Crystal, System, Theory, Result
third transition state in the aqueous cleavage of the Si-O bond of Si(OSiH3)(OH)F-OSiH3 (a cluster model of SiO2) by HF with HCl, "3 further explicit waters, etchant at 1 mol/L, its parts already together, associative path; at this point: Si-O breaks", ωB97M-V/SMD//B3LYP-D4, Si–O(leaving group) Wiberg bond index 0.23; IAO atomic charge at the Si centre 2.00 e; partial charge on the leaving oxygen from intrinsic atomic orbital analysis -0.85 e
the fourth intermediate in the aqueous cleavage of the Si-O bond of SiF3-OSi(OH)3 (a cluster model of SiO2) by F⁻, "6 further explicit waters, etchant at 1 mol/L, associative path; at this point: adduct", ωB97M-V/SMD//B3LYP-D4, Si–O(leaving group) Wiberg bond index 0.35; IAO atomic charge at the Si centre 1.97 e; partial charge on the leaving oxygen from intrinsic atomic orbital analysis -0.85 e
second intermediate in the aqueous cleavage of the Si-O bond of Si(OH)F2-OSi(OH)3 (a cluster model of SiO2) by F⁻ with NH4⁺, "3 further explicit waters, etchant at 1 mol/L, its parts already together, associative path; at this point: adduct", ωB97M-V/SMD//B3LYP-D4, Si–O(leaving group) Wiberg bond index 0.57; IAO atomic charge at the Si centre 1.93 e; partial charge on the leaving oxygen from intrinsic atomic orbital analysis -1.04 e
"intermediate in the aqueous cleavage of the Si-O bond of SiF-O at a corner of the cube Si8O12, whose other corners bear H (a cluster model of SiO2) by F⁻", "3 further explicit waters, etchant at 1 mol/L, associative path; at this point: adduct", ωB97M-V/SMD//B3LYP-D4, Si–O(leaving group) Wiberg bond index 0.66; IAO atomic charge at the Si centre 1.96 e; partial charge on the leaving oxygen from intrinsic atomic orbital analysis -1.01 e
first transition state in the aqueous cleavage of the Si-O bond of Si(OH)2-O in the ring Si(OH)2O(SiH2O)3 (a cluster model of SiO2) by HF2⁻ with NH4⁺, "3 further explicit waters, etchant at 1 mol/L, its parts already together, associative path; at this point: Si-F forms and H transfer", ωB97M-V/SMD//B3LYP-D4, Si–O(leaving group) Wiberg bond index 0.71; IAO atomic charge at the Si centre 1.91 e; partial charge on the leaving oxygen from intrinsic atomic orbital analysis -1.01 e; Wiberg index of the developing Si···F bond 0.19
fourth intermediate in the aqueous cleavage of the Si-O bond of SiF3-OAl(OH)3⁻ (a cluster model of a silicate of Al) by water, "3 further explicit waters, in pure water, associative path; at this point: adduct", ωB97M-V/SMD//B3LYP-D4, Si–O(leaving group) Wiberg bond index 0.42; IAO atomic charge at the Si centre 1.96 e; partial charge on the leaving oxygen from intrinsic atomic orbital analysis -0.85 e
intermediate in the aqueous cleavage of the Si-O bond of Si-OH at a bridgehead of the cage Si(OSiH2O)3SiH (a cluster model of SiO2) by OH⁻, "3 further explicit waters, etchant at 1 mol/L, associative path; at this point: adduct", ωB97M-V/SMD//B3LYP-D4, Si–O(leaving group) Wiberg bond index 0.69; IAO atomic charge at the Si centre 1.85 e; partial charge on the leaving oxygen from intrinsic atomic orbital analysis -0.88 e
third transition state in the aqueous cleavage of the Si-O bond of Si(OH)3-OCH3 (a cluster model of deposited SiO2) by H3PO4, "3 further explicit waters, etchant at 1 mol/L, associative path; at this point: Si-O breaks", ωB97M-V/SMD//B3LYP-D4, Si–O(leaving group) Wiberg bond index 0.21; IAO atomic charge at the Si centre 1.91 e; partial charge on the leaving oxygen from intrinsic atomic orbital analysis -0.59 e